Computed values

- H-terminated Si(111) (one H per surface Si atom), etch step (*Si)SiH3 + HF(g) + H2O(g) → *SiH + H2O(g) + SiH3F(g) (HF breaking the last Si-Si back bond, with H2O as the proton's relay), in-plane cell area of 1.15 nm²: HSE06-D3(BJ)//r²SCAN+rVV10 (remark: its k-points omit Γ, so the gap may be too wide) calculated thin-slab bandgap (before the etch step, surface states included) 1.85 eV, E$_{HOMO}$ (slab, before reaction, vs. vacuum) -5.28 eV, lowest unoccupied orbital energy of the initial slab on the absolute vacuum scale -3.43 eV, calculated thin-slab band gap including surface states at the transition state 1.84 eV, calculated thin-slab band gap including surface states after the reaction step and removal of any gaseous product 1.85 eV, vacuum-aligned highest occupied level of the product slab, free of gaseous products -5.27 eV
- β-Si$_3$N$_4$(0001) terminated with 6.0 NH$_2$ and 6.0 NH groups per nm², reaction N-SiH2(NEt2)* + H → N-SiH(NEt2)* + H2 (hydrogen abstraction by a radical; following N-H* + SiH2(NEt2)2 → N-SiH2(NEt2)* + HNEt2; the grafted Si is bonded to one NH of the surface), simulation cell of area 1.50 nm²: HSE06-D3(BJ)//r²SCAN+rVV10 calculated electronic gap of the thin slab model with its surface states prior to the reaction step 4.20 eV, pre-reaction HOMO level of the slab relative to E$_{vac}$ -4.97 eV, position of the initial slab's lowest empty electronic state relative to E$_{vac}$ -0.77 eV, calculated thin-slab band gap including surface states after the reaction and removal of any gaseous product 2.65 eV, vacuum-aligned highest occupied eigenvalue of the slab in the final state without any gas-phase product -4.19 eV, post-reaction slab LUMO (vs. vacuum, any volatile product removed) -1.54 eV
- SiO$_2$(101) surface in the α-cristobalite phase with a silanol number of 4.9 OH/nm² (single silanols), etch step (*O)SiF3 + MeOH(g) → *OH + SiF3(OCH3)(g) (MeOH breaking the last Si-O back bond; once the site has reacted with 2 HF), in-plane cell area of 1.63 nm²: HSE06-D3(BJ)//r²SCAN+rVV10 calculated thin-slab bandgap (before the etch step, surface states included) 7.73 eV, E$_{HOMO}$ (slab, before reaction, vs. vacuum) -9.20 eV, lowest unoccupied orbital energy of the initial slab on the absolute vacuum scale -1.47 eV, calculated thin-slab band gap including surface states after the reaction step and removal of any gaseous product 7.50 eV, vacuum-aligned highest occupied level of the product slab, free of gaseous products -8.89 eV, E$_{LUMO}$ of the reacted slab (E$_{vac}$ = 0, any gas product removed) -1.39 eV
- H-terminated Ge(110) (one H per surface Ge atom), etch step (*Ge)(*GeH)2GeF + HF(g) + NH3(g) → (*Ge)(*GeH)GeF2 + *GeH2 + NH3(g) (HF breaking the Ge-Ge chain bond, with NH3 as the proton's relay), in-plane cell area of 1.36 nm²: HSE06-D3(BJ)//r²SCAN+rVV10 (remark: its k-points omit Γ, so the gap may be too wide) calculated thin-slab bandgap (before the etch step, surface states included) 2.48 eV, E$_{HOMO}$ (slab, before reaction, vs. vacuum) -5.36 eV, lowest unoccupied orbital energy of the initial slab on the absolute vacuum scale -2.88 eV, calculated thin-slab band gap including surface states at the transition state 2.21 eV, calculated thin-slab band gap including surface states after the reaction step and removal of any gaseous product 2.41 eV, vacuum-aligned highest occupied level of the product slab, free of gaseous products -5.45 eV